DFT results

Q: What does r²SCAN give for an O atom (bonded to 2 In, 1 Ga and 1 Zn; 2.84 Å from the defect) at an O vacancy holding one H (charge +1; as H on metal; the missing O was bonded to 2 In, 1 Ga and 1 Zn; nearest metals Ga at 2.1 Å, In at 2.2 Å, Zn at 2.3 Å, In at 2.9 Å and Ga at 3.5 Å) in amorphous indium gallium zinc oxide with an atomic ratio of In:Ga:Zn = 2:3:1 (remark: such values missed their lab check; a learned potential made the glass)?
A: The ¹⁷O quadrupole coupling C_Q (eQV_zz/h) is 3.01 MHz and the quadrupolar asymmetry is 0.66.